{"formula": "anatase TiO2", "case": "Mg(Ti) center, substituted fraction x = 1/10", "xc": "HLE17", "net spin moment of the cell [μB]": 2, "largest spin moment on one atom [μB]": 0.217}
{"formula": "cubic SrTiO3", "case": "As(Ti) center, substituted fraction x = 1/8", "xc": "LDA", "remark": "doubtful", "net spin moment of the cell [μB]": 0.005, "largest spin moment on one atom [μB]": 0.000}